Relaxed structures from a DFT study of Ni(iPr-amd)2 adsorbed on Al/Ni-terminated NiAl(110) precovered with 1.8 CH3CH(CH2)CH3 per nm²

They can include metastable forms and reference structures, such as a clean host or a free molecule. Learned potentials proposed many of the starting structures, and made any amorphous part.

A slab (Al56C28H61N4Ni57), relaxed in rev-vdW-DF2 with the first 56 atoms held:
206
Lattice="14.112 0 0 -4.704 11.6418 0 0 0 27.5" pbc="T T F"
Ni 0 0 6
Ni 7.056 0 6
Al 4.704 0.832 6
Al 11.76 0.832 6
Ni 2.352 1.663 6
Ni 9.408 1.663 6
Al 0 2.495 6
Al 7.056 2.495 6
Ni 4.704 3.326 6
Ni 11.76 3.326 6
Al 2.352 4.158 6
Al 9.408 4.158 6
Ni 0 4.989 6
Ni 7.056 4.989 6
Al -2.352 5.821 6
Al 4.704 5.821 6
Ni 2.352 6.652 6
Ni 9.408 6.652 6
Al 0 7.484 6
Al 7.056 7.484 6
Ni -2.352 8.316 6
Ni 4.704 8.316 6
Al 2.352 9.147 6
Al 9.408 9.147 6
Ni 0 9.979 6
Ni 7.056 9.979 6
Al -2.352 10.81 6
Al 4.704 10.81 6
Ni 3.528 0 8.037
Ni 10.584 0 8.037
Al 1.176 0.832 8.037
Al 8.232 0.832 8.037
Ni 5.88 1.663 8.037
Ni 12.936 1.663 8.037
Al 3.528 2.495 8.037
Al 10.584 2.495 8.037
Ni 1.176 3.326 8.037
Ni 8.232 3.326 8.037
Al -1.176 4.158 8.037
Al 5.88 4.158 8.037
Ni 3.528 4.989 8.037
Ni 10.584 4.989 8.037
Al 1.176 5.821 8.037
Al 8.232 5.821 8.037
Ni -1.176 6.652 8.037
Ni 5.88 6.652 8.037
Al 3.528 7.484 8.037
Al 10.584 7.484 8.037
Ni 1.176 8.316 8.037
Ni 8.232 8.316 8.037
Al -1.176 9.147 8.037
Al 5.88 9.147 8.037
Ni -3.528 9.979 8.037
Ni 3.528 9.979 8.037
Al 1.176 10.81 8.037
Al 8.232 10.81 8.037
Ni 7.094 0.056 10.01
Al 4.72 0.871 10.016
Ni 11.721 3.297 10.04
Ni 4.723 3.377 10.036
Ni 0.005 4.984 10.004
Ni 7.05 5.007 10.035
Al 11.728 5.788 10.032
Ni 9.391 6.639 10.033
Ni 4.698 8.331 10.032
Al 9.38 9.132 10.033
Ni 7.029 9.985 10.016
Al 4.697 10.831 10.047
Ni 0.013 0.006 10.091
Al 11.735 0.827 10.069
Ni 2.321 1.672 10.097
Ni 9.405 1.673 10.081
Al -0.018 2.49 10.054
Al 7.084 2.518 10.077
Al 9.388 4.139 10.08
Al 2.382 4.197 10.108
Al 4.686 5.836 10.106
Ni 2.36 6.672 10.082
Al -0.007 7.492 10.091
Al 7.05 7.492 10.056
Ni -2.357 8.299 10.074
Al 2.341 9.176 10.079
Ni -0.024 9.969 10.077
Al -2.367 10.823 10.114
Ni 3.625 0.106 11.921
Ni -1.271 6.543 11.927
Ni 10.486 0.057 12.011
Ni 12.893 1.647 11.972
Ni 5.904 1.734 11.97
Ni 1.137 3.308 11.953
Ni 10.557 4.917 11.995
Ni 5.916 6.703 11.991
Ni 8.203 8.319 11.993
Ni -3.641 9.882 11.953
Ni 3.564 10.093 11.99
Al 1.225 10.903 12.016
Al 3.554 2.577 12.086
Ni 8.275 3.283 12.069
Al -1.19 4.113 12.105
Al 1.138 5.798 12.108
Al 3.526 7.589 12.123
Ni 1.176 8.347 12.053
Al 8.164 10.814 12.116
Al 5.931 4.18 12.163
Al 8.238 5.806 12.179
Al 10.533 7.43 12.168
Al -1.232 9.177 12.203
Al 5.87 9.192 12.159
Ni 3.587 5.127 12.292
Al 1.146 0.844 12.389
Al 10.602 2.467 12.693
Al 8.143 0.865 12.787
H 0.812 8.505 13.883
C -0.266 8.854 13.995
C 1.744 0.195 14.265
H 2.854 0.159 14.292
C 3.723 5.112 14.333
H 5.579 7.175 14.32
H -3.281 10.78 14.328
H 6.359 11.423 14.325
H -1.343 7.038 14.375
H -0.152 9.838 14.482
H 2.414 9.871 14.505
H 5.426 0.046 14.62
H 1.177 2.932 14.592
H 2.817 4.535 14.562
H 4.581 4.483 14.644
H -1.898 5.297 14.678
H 3.018 7.122 14.741
H 12.764 1.719 14.812
N 7.941 0.869 14.889
N 10.802 2.391 14.867
H -1.009 3.785 14.943
H 7.882 5.751 15.018
C -0.925 7.87 14.978
H 4.664 1.543 15.145
H -2.882 8.841 15.051
H 4.566 10.95 15.105
C 3.721 6.391 15.19
H 7.847 11.097 15.224
C 11.593 0.001 15.264
C 10.987 3.702 15.331
C 12.295 4.416 15.333
C 5.097 7.033 15.306
C 5.426 0.8 15.414
C 11.873 1.487 15.426
H 2.686 2.548 15.431
Ni 8.905 2.525 15.412
H 0.855 6.705 15.391
H 0.129 0.87 15.479
C 1.224 0.947 15.501
C 6.771 1.436 15.485
C 1.593 2.425 15.483
H 10.409 6.157 15.45
C 2.689 10.085 15.548
C 3.657 11.261 15.633
N 9.848 4.185 15.725
C -2.068 8.539 15.731
H 5.063 8.017 15.805
C 8.337 6.142 15.94
H 5.756 6.383 15.899
H 8.363 7.239 15.856
C 0.101 7.286 15.944
H 3.203 9.193 15.937
N 7.125 2.55 16.038
C 9.742 5.598 16.133
H 6.321 11.245 16.115
H -1.706 9.444 16.243
H 1.782 10.227 16.152
H -1.541 4.766 16.337
H 5.136 0.32 16.361
H 1.241 2.951 16.388
H 6.335 4.389 16.542
H -2.486 7.868 16.495
H 0.627 8.087 16.49
H 4.285 2.981 16.643
H 2.261 5.536 16.603
C 3.216 6.08 16.611
H -0.362 6.623 16.692
C 1.685 0.296 16.813
H 7.694 5.886 16.793
H 2.786 0.28 16.878
C 12.166 1.757 16.911
H -3.375 10.9 16.89
C 6.418 3.394 17.009
H 12.677 2.709 17.098
H 3.953 5.458 17.143
C 3.969 11.551 17.102
H 9.332 0.784 17.216
H 3.079 7.005 17.196
H 12.806 0.956 17.308
C 5.026 2.942 17.447
H 11.229 1.75 17.49
C 10.212 5.815 17.577
H 4.458 10.677 17.559
H 7.75 0.108 17.672
H 1.307 0.855 17.687
H 11.258 5.519 17.733
H 10.118 6.88 17.836
H 5.047 1.931 17.879
H 8.361 3.674 17.959
C 7.32 3.49 18.245
H 4.684 3.626 18.238
H 9.588 5.245 18.279
H 7.285 2.545 18.809
H 6.977 4.3 18.906

A slab (Al56C28H61N4Ni57), relaxed in rev-vdW-DF2 with the first 56 atoms held:
206
Lattice="14.112 0 0 -4.704 11.6418 0 0 0 27.5" pbc="T T F"
Ni 0 0 6
Ni 7.056 0 6
Al 4.704 0.832 6
Al 11.76 0.832 6
Ni 2.352 1.663 6
Ni 9.408 1.663 6
Al 0 2.495 6
Al 7.056 2.495 6
Ni 4.704 3.326 6
Ni 11.76 3.326 6
Al 2.352 4.158 6
Al 9.408 4.158 6
Ni 0 4.989 6
Ni 7.056 4.989 6
Al -2.352 5.821 6
Al 4.704 5.821 6
Ni 2.352 6.652 6
Ni 9.408 6.652 6
Al 0 7.484 6
Al 7.056 7.484 6
Ni -2.352 8.316 6
Ni 4.704 8.316 6
Al 2.352 9.147 6
Al 9.408 9.147 6
Ni 0 9.979 6
Ni 7.056 9.979 6
Al -2.352 10.81 6
Al 4.704 10.81 6
Ni 3.528 0 8.037
Ni 10.584 0 8.037
Al 1.176 0.832 8.037
Al 8.232 0.832 8.037
Ni 5.88 1.663 8.037
Ni 12.936 1.663 8.037
Al 3.528 2.495 8.037
Al 10.584 2.495 8.037
Ni 1.176 3.326 8.037
Ni 8.232 3.326 8.037
Al -1.176 4.158 8.037
Al 5.88 4.158 8.037
Ni 3.528 4.989 8.037
Ni 10.584 4.989 8.037
Al 1.176 5.821 8.037
Al 8.232 5.821 8.037
Ni -1.176 6.652 8.037
Ni 5.88 6.652 8.037
Al 3.528 7.484 8.037
Al 10.584 7.484 8.037
Ni 1.176 8.316 8.037
Ni 8.232 8.316 8.037
Al -1.176 9.147 8.037
Al 5.88 9.147 8.037
Ni -3.528 9.979 8.037
Ni 3.528 9.979 8.037
Al 1.176 10.81 8.037
Al 8.232 10.81 8.037
Ni 7.099 0.017 10.025
Al -0.008 2.476 10.007
Ni 11.728 3.297 10.043
Ni -0.005 4.988 9.998
Ni 2.382 6.641 10.041
Ni 9.391 6.632 10.034
Ni 4.705 8.313 10.046
Al 9.409 9.122 10.041
Ni 7.059 9.963 10.022
Al 4.715 10.826 10.044
Ni 9.403 11.632 9.991
Al 4.742 0.832 10.058
Al 11.746 0.823 10.069
Ni 2.385 1.68 10.071
Ni 9.419 1.663 10.068
Al 7.098 2.505 10.072
Ni 4.708 3.315 10.124
Al 2.36 4.147 10.072
Al 9.397 4.14 10.075
Ni 7.054 5.016 10.06
Al 4.723 5.82 10.117
Al 11.737 5.806 10.055
Al 0.007 7.479 10.064
Al 7.032 7.465 10.129
Ni -2.335 8.318 10.115
Al 2.355 9.164 10.053
Ni -0.03 9.954 10.088
Al -2.355 10.798 10.079
Ni 3.575 0.003 11.939
Ni 12.956 1.652 11.935
Ni 1.07 3.278 11.915
Ni 10.538 0.031 12.005
Ni 6 1.644 11.983
Ni 3.503 4.945 12.01
Ni 10.569 4.905 12.001
Ni -1.194 6.632 11.951
Ni 1.201 8.317 11.969
Ni 8.27 8.334 11.994
Ni -3.578 9.923 11.962
Ni 3.576 10.053 11.968
Al 1.174 0.784 12.11
Ni 8.345 3.25 12.069
Al 6.005 4.113 12.131
Al -1.189 4.155 12.071
Al 1.138 5.832 12.112
Al 3.517 7.528 12.119
Al 5.895 9.177 12.105
Al 1.221 10.817 12.103
Al 8.239 10.82 12.103
Al 8.246 5.799 12.193
Ni 5.805 6.642 12.249
Al 10.569 7.412 12.165
Al 3.587 2.417 12.296
Al -1.145 9.111 12.498
Al 10.701 2.458 12.723
Al 8.254 0.837 12.815
H 3.313 4.62 13.885
C 3.366 3.502 14.049
C 5.004 6.919 14.149
H 1.262 3.192 14.309
H 4.275 7.75 14.301
H 6.657 11.448 14.279
H 4.426 6.009 14.362
H 7.578 8.351 14.43
C -1.573 9.514 14.473
H 2.469 9.915 14.542
H -2.567 10.002 14.451
H 4.32 3.376 14.593
H 13.164 1.7 14.657
H -1.621 5.357 14.664
H 2.465 1.012 14.825
N 11.181 2.391 14.827
H -0.681 3.856 14.788
H -0.867 10.3 14.807
H 5.706 0.045 14.915
N 8.265 0.831 14.948
H 0.318 7.507 14.877
C 2.164 3.181 14.96
H 4.8 10.824 14.96
H -2.191 7.537 15.059
H 6.171 9.193 15.121
H 8.191 11.07 15.091
C 11.962 0.009 15.18
H 6.71 6.181 15.194
H 9.239 6.403 15.216
C 12.297 1.482 15.315
H 5.081 1.642 15.314
C -1.463 4.452 15.276
C 6.033 7.047 15.288
C 6.847 8.333 15.258
C 11.378 3.676 15.377
C -1.595 8.368 15.492
C 2.898 10.053 15.546
C 5.785 0.864 15.635
C 2.258 1.787 15.582
Ni 9.35 2.419 15.573
H 1.787 5.242 15.591
C 3.958 11.155 15.586
C 7.171 1.411 15.656
C -0.19 7.848 15.794
H 3.378 9.102 15.82
N 10.307 4.034 16.007
C 1.98 4.253 16.04
H 1.32 1.519 16.093
H 6.723 11.284 16.064
H 7.394 8.493 16.202
H 0.423 8.652 16.235
H 3.062 1.744 16.335
N 7.62 2.457 16.276
H 5.276 3.945 16.252
H -1.095 4.773 16.262
C 9.159 6.207 16.296
H 2.09 10.225 16.271
H 8.172 5.771 16.492
H -0.207 7.014 16.516
H 5.47 0.503 16.629
H 11.223 5.816 16.562
C 5.307 6.96 16.644
H -3.32 9.147 16.589
H 1.14 4.013 16.713
H 2.885 4.338 16.663
H 4.576 6.141 16.667
C 12.676 1.729 16.783
C 10.275 5.293 16.764
H 9.222 7.169 16.826
H 4.761 7.896 16.847
C -2.288 8.816 16.788
H -0.945 2.693 16.969
C 4.414 11.334 17.037
H 9.804 0.546 17.149
H 13.371 0.939 17.105
C 5.517 3.515 17.233
H -1.744 9.666 17.234
H 7.53 4.196 17.346
H 11.782 1.667 17.424
H 4.902 2.621 17.393
C 7.008 3.23 17.361
H 4.925 10.421 17.38
H 6.024 6.816 17.471
H -2.319 8.008 17.54
H 3.553 11.503 17.702
H 5.238 4.252 17.999
C 10.224 4.999 18.264
H 9.294 4.485 18.543
H 11.069 4.365 18.571
C 7.329 2.538 18.692
H 6.79 1.581 18.769
H 8.405 2.337 18.789
H 10.275 5.943 18.828
H 7.013 3.177 19.53

A slab (Al56C28H61N4Ni57), relaxed in rev-vdW-DF2 with the first 56 atoms held:
206
Lattice="14.112 0 0 -4.704 11.6418 0 0 0 27.5" pbc="T T F"
Ni 0 0 6
Ni 7.056 0 6
Al 4.704 0.832 6
Al 11.76 0.832 6
Ni 2.352 1.663 6
Ni 9.408 1.663 6
Al 0 2.495 6
Al 7.056 2.495 6
Ni 4.704 3.326 6
Ni 11.76 3.326 6
Al 2.352 4.158 6
Al 9.408 4.158 6
Ni 0 4.989 6
Ni 7.056 4.989 6
Al -2.352 5.821 6
Al 4.704 5.821 6
Ni 2.352 6.652 6
Ni 9.408 6.652 6
Al 0 7.484 6
Al 7.056 7.484 6
Ni -2.352 8.316 6
Ni 4.704 8.316 6
Al 2.352 9.147 6
Al 9.408 9.147 6
Ni 0 9.979 6
Ni 7.056 9.979 6
Al -2.352 10.81 6
Al 4.704 10.81 6
Ni 3.528 0 8.037
Ni 10.584 0 8.037
Al 1.176 0.832 8.037
Al 8.232 0.832 8.037
Ni 5.88 1.663 8.037
Ni 12.936 1.663 8.037
Al 3.528 2.495 8.037
Al 10.584 2.495 8.037
Ni 1.176 3.326 8.037
Ni 8.232 3.326 8.037
Al -1.176 4.158 8.037
Al 5.88 4.158 8.037
Ni 3.528 4.989 8.037
Ni 10.584 4.989 8.037
Al 1.176 5.821 8.037
Al 8.232 5.821 8.037
Ni -1.176 6.652 8.037
Ni 5.88 6.652 8.037
Al 3.528 7.484 8.037
Al 10.584 7.484 8.037
Ni 1.176 8.316 8.037
Ni 8.232 8.316 8.037
Al -1.176 9.147 8.037
Al 5.88 9.147 8.037
Ni -3.528 9.979 8.037
Ni 3.528 9.979 8.037
Al 1.176 10.81 8.037
Al 8.232 10.81 8.037
Ni -0.003 0.014 10.036
Ni 7.064 0.035 10.043
Al 4.704 0.848 10.046
Ni 2.349 1.658 10.017
Al -0.004 2.513 10.034
Ni 4.719 3.341 10.015
Ni 11.732 3.3 10.038
Ni 7.047 5.003 10.044
Al 11.752 5.812 10.039
Ni 9.401 6.665 10.027
Al 2.348 9.173 10.047
Ni -0.022 10.005 10.006
Al 11.728 0.836 10.075
Ni 9.398 1.671 10.076
Al 7.074 2.51 10.079
Al 9.399 4.145 10.063
Al 2.36 4.163 10.078
Ni 0.036 5.031 10.084
Al 4.713 5.846 10.083
Ni 2.317 6.644 10.075
Al -0.012 7.501 10.065
Al 7.04 7.487 10.087
Ni -2.389 8.338 10.052
Ni 4.716 8.352 10.07
Al 9.419 9.178 10.089
Ni 7.024 9.962 10.08
Al -2.383 10.803 10.115
Al 4.687 10.841 10.058
Ni -1.205 6.651 11.949
Ni 1.174 8.356 11.947
Ni 3.555 0.043 11.97
Ni 10.469 0.052 12.023
Ni 5.889 1.684 11.963
Ni 12.939 1.676 11.954
Ni 1.161 3.327 11.969
Ni 8.273 3.277 12.041
Ni 10.584 4.938 11.969
Ni 3.537 5.012 11.981
Ni 8.273 8.335 11.965
Ni 3.518 10.073 11.983
Al 1.178 0.86 12.127
Al 3.529 2.523 12.129
Al -1.185 4.151 12.069
Al 8.271 5.761 12.103
Ni 5.873 6.647 12.088
Al 10.59 7.444 12.139
Al 3.488 7.518 12.072
Al -1.161 9.155 12.124
Al 1.164 10.824 12.121
Al 8.19 10.867 12.07
Al 5.891 4.15 12.168
Al 5.821 9.19 12.246
Ni -3.537 9.974 12.27
Al 1.169 5.821 12.553
Al 10.616 2.495 12.66
Al 8.121 0.872 12.791
H 6.356 6.959 14.016
C 6.409 8.08 13.966
H 7.489 8.296 14.122
C -3.724 10.232 14.293
H 6.193 11.564 14.296
H 1.47 3.322 14.492
H 3.531 8.342 14.531
H -4.365 11.118 14.457
H -1.857 5.424 14.616
C 1.155 6.093 14.596
H -1.689 10.935 14.566
H 5.119 0.592 14.738
H 12.812 1.652 14.675
H -0.955 3.899 14.744
H 1.513 7.136 14.697
H -1.653 8.396 14.722
H 9.799 9.372 14.66
H 4.718 2.302 14.843
N 10.879 2.491 14.791
H 9.445 6.681 14.754
H 1.706 10.267 14.787
N 7.813 1.085 14.887
H 0.103 6.134 14.921
H 5.43 9.699 15.009
H 5.389 4.768 15.117
H 3.031 5.252 15.143
H 4.324 6.866 15.129
C 11.437 0.106 15.241
C -1.723 4.514 15.227
C 5.601 8.625 15.171
C -2.456 10.395 15.157
H 4.096 10.941 15.204
C 5.28 1.493 15.335
C 11.922 1.537 15.331
C 11.097 3.784 15.303
C 4.241 7.951 15.28
H 7.593 11.059 15.274
C 6.724 1.863 15.395
Ni 8.99 2.66 15.408
C 1.611 3.711 15.517
C 1.994 5.194 15.517
C -1.87 9.049 15.585
H 8.039 6.128 15.674
C 3.29 11.479 15.724
N 10.008 4.226 15.841
C 9.066 6.505 15.772
C 2.075 10.545 15.787
N 7.23 2.932 15.92
H 2.395 3.1 15.996
H 1.588 0.613 16.099
H 0.686 3.532 16.085
H -0.929 9.174 16.147
H 6.075 11.511 16.087
C 5.282 4.514 16.184
H -1.356 4.818 16.22
H -2.586 8.512 16.234
H 4.858 1.349 16.345
H 4.433 3.83 16.298
H 9.037 7.467 16.302
H 3.798 8.122 16.273
H 2.378 9.618 16.291
H 10.995 5.956 16.438
H 7.357 8.956 16.442
H 1.251 10.971 16.374
C -2.769 11.251 16.392
C 9.979 5.535 16.505
C 6.361 8.491 16.496
H 5.037 5.435 16.733
C 12.316 1.806 16.789
C 6.572 3.941 16.753
H 7.293 4.764 16.806
H 6.492 7.434 16.776
H 12.847 2.752 16.946
C 1.958 5.713 16.963
H 2.28 6.763 17.028
H -3.562 10.782 17
H -1.88 11.37 17.037
H 12.985 0.998 17.124
C 8.43 0.165 17.155
H 9.242 0.91 17.174
H 5.802 8.984 17.31
H 11.424 1.796 17.437
H 0.928 5.66 17.356
H 2.599 5.112 17.632
H 7.59 0.571 17.741
H 4.075 10.891 17.659
C 9.677 5.375 17.996
H 5.65 2.571 18.183
C 6.382 3.393 18.171
H 8.681 4.955 18.183
H 10.417 4.711 18.468
H 9.731 6.357 18.489
H 7.33 3.021 18.585
H 6.003 4.191 18.828

A slab (Al56C28H61N4Ni57), relaxed in rev-vdW-DF2 with the first 56 atoms held:
206
Lattice="14.112 0 0 -4.704 11.6418 0 0 0 27.5" pbc="T T F"
Ni 0 0 6
Ni 7.056 0 6
Al 4.704 0.832 6
Al 11.76 0.832 6
Ni 2.352 1.663 6
Ni 9.408 1.663 6
Al 0 2.495 6
Al 7.056 2.495 6
Ni 4.704 3.326 6
Ni 11.76 3.326 6
Al 2.352 4.158 6
Al 9.408 4.158 6
Ni 0 4.989 6
Ni 7.056 4.989 6
Al -2.352 5.821 6
Al 4.704 5.821 6
Ni 2.352 6.652 6
Ni 9.408 6.652 6
Al 0 7.484 6
Al 7.056 7.484 6
Ni -2.352 8.316 6
Ni 4.704 8.316 6
Al 2.352 9.147 6
Al 9.408 9.147 6
Ni 0 9.979 6
Ni 7.056 9.979 6
Al -2.352 10.81 6
Al 4.704 10.81 6
Ni 3.528 0 8.037
Ni 10.584 0 8.037
Al 1.176 0.832 8.037
Al 8.232 0.832 8.037
Ni 5.88 1.663 8.037
Ni 12.936 1.663 8.037
Al 3.528 2.495 8.037
Al 10.584 2.495 8.037
Ni 1.176 3.326 8.037
Ni 8.232 3.326 8.037
Al -1.176 4.158 8.037
Al 5.88 4.158 8.037
Ni 3.528 4.989 8.037
Ni 10.584 4.989 8.037
Al 1.176 5.821 8.037
Al 8.232 5.821 8.037
Ni -1.176 6.652 8.037
Ni 5.88 6.652 8.037
Al 3.528 7.484 8.037
Al 10.584 7.484 8.037
Ni 1.176 8.316 8.037
Ni 8.232 8.316 8.037
Al -1.176 9.147 8.037
Al 5.88 9.147 8.037
Ni -3.528 9.979 8.037
Ni 3.528 9.979 8.037
Al 1.176 10.81 8.037
Al 8.232 10.81 8.037
Al 4.722 0.833 10.05
Al 11.752 0.817 10.017
Ni 9.408 1.663 10.033
Ni 4.725 3.335 10.008
Ni 11.741 3.318 9.994
Ni 7.051 4.98 10.021
Al 4.685 5.816 10.03
Ni -2.358 8.305 10.049
Al 2.374 9.147 10.036
Ni 0.015 9.976 10.022
Ni 2.36 11.639 10.04
Ni 0.028 0.019 10.058
Ni 2.346 1.635 10.082
Al 0.012 2.494 10.075
Al 7.066 2.49 10.061
Al 2.348 4.133 10.102
Al 9.404 4.158 10.062
Ni 0.041 4.992 10.149
Al -2.338 5.825 10.093
Ni 2.321 6.638 10.089
Ni 9.408 6.661 10.062
Al -0.009 7.468 10.107
Al 7.066 7.487 10.093
Ni 4.735 8.315 10.083
Al 9.395 9.138 10.095
Ni 7.038 9.956 10.088
Al -2.342 10.793 10.063
Al 4.702 10.812 10.065
Ni 12.835 1.636 11.922
Ni 5.832 6.556 11.938
Ni 1.234 8.411 11.948
Ni 3.567 0.01 11.956
Ni 10.593 0.016 11.956
Ni 5.919 1.654 11.988
Ni 8.227 3.296 11.995
Ni 3.563 4.991 11.988
Ni 10.549 4.981 11.999
Ni -3.508 9.978 11.992
Ni 3.531 9.982 11.988
Al 3.609 2.503 12.103
Ni 1.183 3.273 12.069
Al -1.256 4.108 12.069
Al 8.223 5.767 12.12
Ni -1.17 6.633 12.096
Ni 8.226 8.303 12.104
Al -1.171 9.182 12.143
Al 8.26 10.834 12.1
Al 8.253 0.817 12.207
Al 10.558 2.498 12.195
Al 5.894 4.125 12.192
Al 3.531 7.483 12.156
Al 10.594 7.483 12.187
Al 1.187 10.834 12.194
Al 1.203 0.787 12.288
Al 1.219 5.792 12.339
Al 5.854 9.169 12.289
H 1.018 3.114 13.921
C 1.003 1.98 14.002
H -0.901 6.487 13.98
H 7.917 8.189 13.97
C 6.847 8.561 14.03
C 0.198 6.229 14.104
H -0.014 1.786 14.382
H 6.304 7.672 14.401
H 1.089 8.184 14.356
H 3.031 1.434 14.583
H 7.042 10.655 14.59
H 0.142 5.266 14.651
H 9.288 5.371 14.938
H 4.653 10.005 14.921
H 6.424 5.061 14.983
H 2.818 6.465 14.962
C 0.807 7.324 15.003
H -3.133 11.092 14.983
C 2.046 1.585 15.073
C 6.812 9.689 15.087
H 6.516 0.502 15.308
H 10.501 1.454 15.307
H 12.248 1.793 15.276
H 5.503 3.597 15.389
H 11.02 3.897 15.438
H -1.101 8.256 15.52
H 2.546 3.631 15.647
H 0.128 11.64 15.615
C 1.648 0.26 15.727
C 5.764 4.609 15.739
C 2.078 6.831 15.694
H 8.877 9.36 15.727
C 5.414 9.809 15.696
H 4.84 5.208 15.784
C 11.344 1.837 15.903
C 5.691 0.545 16.036
C 9.142 5.554 16.019
C -0.214 7.835 16.024
C 2.215 2.691 16.118
H 8.308 6.258 16.127
H 0.668 0.358 16.225
H 5.404 1.6 16.153
H 5.139 8.866 16.204
C 7.873 9.466 16.169
H 2.55 7.638 16.279
C 11.086 3.275 16.354
H 1.848 5.999 16.382
H 10.06 6.027 16.398
H 5.368 10.628 16.431
H -2.319 11.598 16.487
H 1.26 2.884 16.637
H -0.932 3.796 16.631
C 8.869 4.259 16.72
H -0.554 7.015 16.679
H 0.217 8.624 16.662
H 7.654 8.551 16.747
H 11.478 1.166 16.763
H 2.961 2.411 16.879
H 7.903 10.312 16.875
N 9.81 3.367 17.069
N 7.684 3.773 17.072
C 6.455 4.554 17.104
C 12.24 3.816 17.205
H 1.63 10.512 17.181
H 6.726 5.592 17.387
C 1.412 11.581 17.37
H 12.048 4.854 17.516
Ni 8.488 2.09 17.557
N 7.351 0.563 17.837
H 5.22 2.989 17.951
H 12.374 3.209 18.114
H -0.607 11.146 18.062
C 5.524 4.017 18.187
H 4.617 4.636 18.258
C 5.003 0.015 18.421
N 9.442 0.662 18.355
C 3.623 11.553 18.455
H 4.745 1.061 18.642
H 4.352 9.561 18.818
H 2.573 9.707 18.823
H 6.76 10.571 18.837
H 11.234 1.466 18.91
C 3.509 10.204 19.105
H 6.026 4.006 19.165
C 10.482 0.808 19.373
H 0.612 11.183 19.363
C 6.491 11.141 19.737
H 3.518 10.302 20.202
H 9.494 2.487 20.337
H 7.417 11.372 20.285
H 5.878 10.5 20.385
C 9.951 1.528 20.619
H 9.186 0.918 21.127
H 10.764 1.723 21.335
